Computed values

Within r²SCAN, LaSc5In4 (P4/mmm) is found to have an interband part of Im ε(ω) at a photon energy of 0.5 eV of 58, an interband part of Im ε(ω) at a photon energy of 0.75 eV of 49, an interband part of Im ε(ω) at a photon energy of 1 eV of 39, an interband part of Im ε(ω) at a photon energy of 1.25 eV of 31, an interband part of Im ε(ω) at a photon energy of 1.5 eV of 26 and an interband part of Im ε(ω) at a photon energy of 2 eV of 21.

LaYMg6 intermetallic (R-3m, #166) was studied in r²SCAN, where its interband part of Im ε(ω) at a photon energy of 0.5 eV equals 12, its interband part of Im ε(ω) at a photon energy of 0.75 eV equals 19, its interband part of Im ε(ω) at a photon energy of 1 eV equals 31, its interband part of Im ε(ω) at a photon energy of 1.25 eV equals 32, its interband part of Im ε(ω) at a photon energy of 1.5 eV equals 24 and its interband part of Im ε(ω) at a photon energy of 2 eV equals 23.

Ni4S (P-421c) was studied in r²SCAN, where its interband part of Im ε(ω) at a photon energy of 3 eV equals 15 and its interband part of Im ε(ω) at a photon energy of 5 eV equals 6.6.

TiVAl2 intermetallic (I4/mmm, #139) was studied in r²SCAN, where its interband part of Im ε(ω) at a photon energy of 0.5 eV equals 33, its interband part of Im ε(ω) at a photon energy of 0.75 eV equals 39, its interband part of Im ε(ω) at a photon energy of 1 eV equals 24, its interband part of Im ε(ω) at a photon energy of 1.25 eV equals 21, its interband part of Im ε(ω) at a photon energy of 1.5 eV equals 23 and its interband part of Im ε(ω) at a photon energy of 2 eV equals 21.

Within r²SCAN, Ag (Im-3m, #229) is found to have an interband part of Im ε(ω) at a photon energy of 3 eV of 0.75 and an interband part of Im ε(ω) at a photon energy of 5 eV of 3.7.

Within r²SCAN, Ru2PdAl3 (Cmmm) is found to have an interband part of Im ε(ω) at a photon energy of 3 eV of 12 and an interband part of Im ε(ω) at a photon energy of 5 eV of 6.0.

barium copper antimonide (BaCu2Sb2) (I4/mmm, #139) was studied in r²SCAN, where its interband part of Im ε(ω) at a photon energy of 3 eV equals 11 and its interband part of Im ε(ω) at a photon energy of 5 eV equals 6.8.

LaCuAu (P-6m2) was studied in r²SCAN, where its interband part of Im ε(ω) at a photon energy of 3 eV equals 8.4 and its interband part of Im ε(ω) at a photon energy of 5 eV equals 5.3.

Within r²SCAN, Sc4GeTeSe2 (P2/m, #10) is found to have an interband part of Im ε(ω) at a photon energy of 0.5 eV of 7.4, an interband part of Im ε(ω) at a photon energy of 0.75 eV of 6.1, an interband part of Im ε(ω) at a photon energy of 1 eV of 11, an interband part of Im ε(ω) at a photon energy of 1.25 eV of 9.9, an interband part of Im ε(ω) at a photon energy of 1.5 eV of 9.2 and an interband part of Im ε(ω) at a photon energy of 2 eV of 11.

ScNi5P (P4/mmm) was studied in r²SCAN, where its interband part of Im ε(ω) at a photon energy of 0.5 eV equals 18, its interband part of Im ε(ω) at a photon energy of 0.75 eV equals 23, its interband part of Im ε(ω) at a photon energy of 1 eV equals 36, its interband part of Im ε(ω) at a photon energy of 1.25 eV equals 43, its interband part of Im ε(ω) at a photon energy of 1.5 eV equals 42 and its interband part of Im ε(ω) at a photon energy of 2 eV equals 30.

CoRhPt2 (P4mm) was studied in r²SCAN, where its interband part of Im ε(ω) at a photon energy of 3 eV equals 13 and its interband part of Im ε(ω) at a photon energy of 5 eV equals 5.2.

Within r²SCAN, RhZnGa (C2/m) is found to have an interband part of Im ε(ω) at a photon energy of 0.5 eV of 54, an interband part of Im ε(ω) at a photon energy of 0.75 eV of 49, an interband part of Im ε(ω) at a photon energy of 1 eV of 27, an interband part of Im ε(ω) at a photon energy of 1.25 eV of 24, an interband part of Im ε(ω) at a photon energy of 1.5 eV of 17 and an interband part of Im ε(ω) at a photon energy of 2 eV of 15.

ScMg3Zr3 intermetallic (P63/m, #176) was studied in r²SCAN, where its interband part of Im ε(ω) at a photon energy of 0.5 eV equals 49, its interband part of Im ε(ω) at a photon energy of 0.75 eV equals 51, its interband part of Im ε(ω) at a photon energy of 1 eV equals 42, its interband part of Im ε(ω) at a photon energy of 1.25 eV equals 33, its interband part of Im ε(ω) at a photon energy of 1.5 eV equals 30 and its interband part of Im ε(ω) at a photon energy of 2 eV equals 25.

iridium gold boride (IrAuB) (Fddd, #70) was studied in r²SCAN, where its interband part of Im ε(ω) at a photon energy of 3 eV equals 14 and its interband part of Im ε(ω) at a photon energy of 5 eV equals 8.6.

Rh3In2Ga intermetallic (Cmmm, #65) was studied in r²SCAN, where its interband part of Im ε(ω) at a photon energy of 0.5 eV equals 26, its interband part of Im ε(ω) at a photon energy of 0.75 eV equals 21, its interband part of Im ε(ω) at a photon energy of 1 eV equals 20, its interband part of Im ε(ω) at a photon energy of 1.25 eV equals 18, its interband part of Im ε(ω) at a photon energy of 1.5 eV equals 17 and its interband part of Im ε(ω) at a photon energy of 2 eV equals 15.

Sc2Ru5GeSi2 (P4/mbm, #127) was studied in r²SCAN, where its interband part of Im ε(ω) at a photon energy of 3 eV equals 20 and its interband part of Im ε(ω) at a photon energy of 5 eV equals 10.